{"compound": "LuCr2Zn4", "space_group": "I4/mmm", "system": "(101) surface", "method": "DFT (r2SCAN)", "surface energy [J/m²]": 1.65}